Calculations on the etch step *AgCl + *Cl → AgCl2(g) (the Ag is an adatom, and takes Cl from the terrace) on Ag(111) at a terrace loading of 3.5 Cl/nm² (1.15 nm² cell) with rev-vdW-DF2//r²SCAN+rVV10 (remark: not checked against measurements) yield an E(adsorbed product, lowest form found) − E(reactant state) of -0.33 eV.
Calculations on the reaction Ti(CH3CH(CH3)O)(NH2)* → Ti(CH3CH(CH3)O)(NH)* + H* on N/Ti-terminated TiN(100) with r²SCAN+rVV10//rev-vdW-DF2 (remark: this method puts whole depositions too far uphill) yield a reaction energy with each species adsorbed separately of 0.61 eV.
Calculations on CHNH(ads) → HCN(ads) + H(ads) on the Ru(0001) surface with r²SCAN+rVV10//rev-vdW-DF2 (remark: not checked against measurements) yield a reaction energy with each species adsorbed separately of -0.15 eV.
Calculations on the reaction HiPr-amd* → iPr-amd* + H* on Al/Co-terminated CoAl(110) (HiPr-amd: N,N'-diisopropylacetamidine, iPr-amd: N,N'-diisopropylacetamidinate) with RPBE//rev-vdW-DF2 (remark: not checked against measurements; the program warned about an electronic state) yield a reaction energy with each species adsorbed separately of -0.42 eV.
Calculations on the reaction PH3(g) → PH2* + H* (dissociative adsorption; PH2 goes to the Ga atom and H to the Ge atom) at the two atoms of one dimer (bare Ge and bare Ga) on clean Ge(001)-2×1 (2.56 nm² cell) with r²SCAN+rVV10 (remark: not checked against measurements) yield an energy of the product relative to the separated reactants of -1.09 eV.
With rev-vdW-DF2, we obtain for the reaction Sc(Cp)* → Sc* + (Cp)* on Al/Sc-terminated Al3Sc(111) (remark: this method puts whole depositions too far uphill) a reaction energy with each species adsorbed separately of 1.20 eV.
With RPBE//r²SCAN+rVV10, we obtain for the etch step (*Ge)2(*SiH)SiH + H(g) → (*Ge)2SiH2 + *SiH• (H• breaking the Si-Si dimer bond; Ge in place of two of the site's Si neighbours) on Si(100)-(2×1) surface with every surface dimer terminated by one H per atom (1.18 nm² cell) (remark: not checked against measurements) an E(product) − E(separated reactants) of -1.10 eV.
With RPBE//rev-vdW-DF2, we obtain for SiF3I(ads) → SiF2I(ads) + F(ads) on C54-TiSi2(131) (Si/Ti termination, a < b < c) (remark: not checked against measurements) a reaction energy with each species adsorbed separately of -1.75 eV.
Calculations on SiCl* + H* → HCl* + Si* on TaSi2 (10-12), Si-terminated surface with optB88-vdW//rev-vdW-DF2 (remark: not checked against measurements) yield a reaction energy with each species adsorbed separately of 1.25 eV.
Calculations on the reaction Mo(C6H6)* + H2 → MoH(C6H6·H)* on amorphous Si3N4 with 4.3 NH2 and 4.3 NH per nm², carrying the product of Mo(C6H6)2 → Mo(C6H6)* + C6H6 (1.16 nm² cell) with HSE06-D3(BJ)//r²SCAN+rVV10 (remark: not checked against measurements; its edge-sharing tetrahedra may be unusually reactive; its electronic state is in doubt; one patch of a glass that a learned potential made; the precursor's own reaction is doubtful; the slab has a lower form) yield a reaction energy from the separated reactants to the adsorbed products, with the surface annealed of 0.02 eV.
With RPBE//rev-vdW-DF2, we obtain for the elementary step SiH2SiH2_ad → 2 SiH2_ad on Si-terminated Mo5Si3(110) (remark: not checked against measurements) a reaction energy with each species adsorbed separately of -0.04 eV.
Calculations on IrCl(CO)3(ads) → IrCl(CO)2(ads) + CO(ads) on IrSi(011) with Si termination, axes b < a < c with RPBE//rev-vdW-DF2 (remark: this method puts whole depositions too far uphill) yield a reaction energy with each species adsorbed separately of -0.65 eV.
Calculations on the reaction Hf-N + NH3 → Hf-NH2 + H-N of one molecule with one Hf-N bond in a-Hf2Si2O5N2 (at one 2 Å bond picked as typical, with the attacked Hf bonded to 5 O and 1 N, and the leaving N to 2 Si and 1 Hf at angles of 100° and 139° to the bond) with PBE0-D3(BJ) on r²SCAN+rVV10 geometries (remark: the same calculation in r2SCAN+rVV10 missed its lab check on reaction energies; a learned potential made the glass; other bonds change too; the search is unsure in glasses with a metal; the attacked bond doesn't fully break) yield an E(product) − E(empty glass) − E(free molecule) of 0.22 eV.
With RPBE//r²SCAN+rVV10, we obtain for the reaction CHO2* → CHO* + O* at a full inhibitor layer of HCOOH (bound by HCOOH → CHO2* + ½ H2; 7.2 per nm²) on bare Mo(110) (1.54 nm² cell) (remark: r2SCAN+rVV10 missed its lab check on layers' densities and losses; the products may lie far above their lowest places) an energy of reaction to the adsorbed products of 1.70 eV.
With r²SCAN+rVV10//rev-vdW-DF2, we obtain for CH3CHC(O)CCHCHC(ads) → CH3CC(O)CCHCHC(ads) + H(ads) on the Ir(111) surface (remark: not checked against measurements) a reaction energy with each species adsorbed separately of -0.12 eV.
With PBE0-D3(BJ) on r²SCAN+rVV10 geometries, we obtain for the reaction Ge-S + HF → Ge-F + H-S of one molecule with one Ge-S bond in a-GeS2 (at one 2.14 Å bond picked for a low product, with the attacked Ge bonded to 3 S, and the leaving S to 2 Ge at an angle of 100° to the bond) (remark: the same calculation in r2SCAN+rVV10 missed its lab check on reaction energies; a learned potential made the glass; the molecule splits at another bond first; the attacked bond doesn't fully break) an E(product) − E(empty glass) − E(free molecule) of -0.70 eV.
Calculations on the reaction [C6H6N]* + MoOF4 → F* + [C6H6N]MoOF3 at a full inhibitor layer of aniline (bound by aniline + OH* → C6H6N* + H2O; 4.5 per nm²), less one molecule per cell, on OH-terminated amorphous Al2O3 (7.2 OH nm⁻²) (1.11 nm² cell) with rev-vdW-DF2//r²SCAN+rVV10 (remark: not checked against measurements; in the adsorbed product the ligand only bridges to the surface; its electronic state is in doubt; one patch of a glass that a learned potential made; the slab has a lower form) yield a reaction energy from the separated reactants to the adsorbed products of -0.23 eV.
With rev-vdW-DF2, we obtain for CHCHCHCHCHC* dissociation to CHCHCH* + CHCHC* on Si-terminated MoSi2(112) (tetragonal phase) (remark: not checked against measurements) a reaction energy with each species adsorbed separately of -0.02 eV.
With optB88-vdW//r²SCAN+rVV10, we obtain for the reaction O-H* + Hf(NMe2)4 → O-Hf(NMe2)3* + HNMe2 (Hf(NMe2)4 = tetrakis(dimethylamido)hafnium) at a full inhibitor layer of methoxytrimethylsilane (bound by SiMe3(OMe) + H* → SiC3H9* + CH4O; 2.5 per nm²), less one molecule per cell, on OH-terminated amorphous HfO2 (6.7 OH nm⁻²) (1.19 nm² cell) (remark: not checked against measurements; one patch of a glass that a learned potential made) a reaction energy from the separated reactants to the adsorbed products of -1.72 eV and an energy of the separated products relative to the separated reactants of -1.54 eV.
With r²SCAN+rVV10//rev-vdW-DF2, we obtain for the reaction Ti(CH3)Br3* → TiBr3* + CH3* on Al-terminated γ-TiAl(110) (remark: this method puts whole depositions too far uphill; the energy of spin polarization is rev-vdW-DF2's; the slab's lower magnetic state isn't used) a reaction energy with each species adsorbed separately of 0.45 eV.
With r²SCAN+rVV10//rev-vdW-DF2, we obtain for the surface reaction CH3CCHCCH3_ads → CH3CCHCCH2_ads + H_ads on RhAl(110), Al/Rh termination (remark: not checked against measurements) a reaction energy with each species adsorbed separately of -0.39 eV.
With rev-vdW-DF2//r²SCAN+rVV10, we obtain for the reaction H* + H* → H2(g) (recombinative desorption) at two neighbouring rebonded atoms at a step's foot (Ge-H and Ge-H) on otherwise Cl-terminated Si(001)-(2×1) with rebonded SB steps (4.73 nm² cell) (remark: not checked against measurements; a state with two lone dangling bonds may have a lower, spin-polarized form) an overall reaction energy, products separated of 1.51 eV.
Calculations on the reaction O-H* + PH2(tBu) → O-PH(tBu)* + H2 (PH2(tBu) = (tert-butyl)phosphine) on amorphous SiO2 with 4.1 OH per nm² (1.45 nm² cell) with r²SCAN+rVV10 (remark: not checked against measurements; one patch of a glass that a learned potential made; the slab has a lower form) yield a reaction energy from the separated reactants to the adsorbed products of -0.45 eV, an energy of the separated products relative to the separated reactants of -0.39 eV and a desorption energy of the gaseous by-product of 0.07 eV.
With rev-vdW-DF2//r²SCAN+rVV10, we obtain for the reaction O-H* + RuO4 → O-RuO3(OH)* on amorphous MoO3 with 4.1 OH per nm² (a model of molybdenum's native oxide) (1.46 nm² cell) (remark: not checked against measurements; one patch of a glass that a learned potential made) a reaction energy from the separated reactants to the adsorbed products of 0.49 eV.
With optB88-vdW//rev-vdW-DF2, we obtain for PtF(ad) + H(ad) → Pt(ad) + HF(ad) on PtSi(011) (Si termination, b < a < c) (remark: this method puts whole depositions too far uphill) a reaction energy with each species adsorbed separately of 0.63 eV.
Calculations on the reaction aniline → NHPh* + H* (by N-H scission, with the H going to the surface's O) on O-precovered W(110) (θ = 0.5 ML, threefold hollows, 2×1 structure) (1.13 nm² cell) with rev-vdW-DF2//r²SCAN+rVV10 (remark: not checked against measurements) yield a reaction energy from the separated reactants to the adsorbed products, with the surface annealed of -0.61 eV.
With RPBE//rev-vdW-DF2, we obtain for C2* → 2 C* on the Rh(211) surface (remark: not checked against measurements) a reaction energy with each species adsorbed separately of -0.50 eV.
Calculations on the reaction AlH(CH3)I* → AlHI* + CH3* on Al-terminated Al3Ta(110) with r²SCAN+rVV10//rev-vdW-DF2 (remark: this method puts whole depositions too far uphill) yield a reaction energy with each species adsorbed separately of 0.77 eV.
Calculations on the reaction OC(O)C(O)CC(O)O* → CC(O)C(O)O* + CO2* on Cu(111) with rev-vdW-DF2 (remark: not checked against measurements) yield a reaction energy with each species adsorbed separately of 0.20 eV.
With r²SCAN+rVV10//rev-vdW-DF2, we obtain for the CH3C(CH3)C(CH3)CH3* ⟶ CH3C(CH2)C(CH3)CH3* + H* dissociation on the mixed Ru/Si-terminated (110) facet of RuSi (CsCl type) (remark: not checked against measurements) a reaction energy with each species adsorbed separately of 0.22 eV.
With r²SCAN+rVV10, we obtain for the reaction Si-C + HF → Si-F + H-C of one molecule with one Si-C bond in amorphous SiOCN with 11% H (modelled as Si40O40N18C10H14) (at one 1.88 Å bond picked as typical, with the attacked Si bonded to 2 O, 1 N and 1 C, and the leaving C to 2 H and 2 Si at angles of 106°, 106° and 129° to the bond) (remark: this method missed its lab check on reaction energies; the glass is a bond-switching model) an E(product) − E(empty glass) − E(free molecule) of -0.47 eV.
Calculations on transfer of one H atom from adsorbed cyclo[CH2CH2CH2CH2CH2] to the surface, giving cyclo[CH2CH2CH2CH2CH]*, on the aluminum-terminated (110) facet of Al3Ti with rev-vdW-DF2 (remark: not checked against measurements) yield a reaction energy with each species adsorbed separately of 0.53 eV.